Simulation summary

We ran HSE06 on Cu_Si in N2 O1 Si2 (Cmc2₁) (overall spin moment 2 μB when the defect charge is -1, 1 μB when it is -2) and found that its transition level above valence band (-1/-2) is 2.59 eV and its transition level below conduction band (-1/-2) is 4.01 eV.